| compound | system | method | remark | log_10 k(300 °C) for barrier crossing by the adsorbed reactant (k in s⁻¹) | log_10 k(400 °C) for barrier crossing by the adsorbed reactant (k in s⁻¹) |
|---|---|---|---|---|---|
| low-cristobalite SiO$_2$(101) carrying 4.9 single (Q³) SiOH groups per 100 Å² | reaction O-SiMeCl2* + NH3 → O-SiMeCl(NH2)* + HCl (co-reactant's ligand exchange; following O-H* + SiMeCl3 → O-SiMeCl2* + HCl; the grafted Si is bonded to one O of the surface), 1.63 nm² cell | transition-state theory on rev-vdW-DF2//r²SCAN+rVV10 | r2SCAN+rVV10 missed its lab check on barriers; the products lie above the transition state | 4.2 | 5.1 |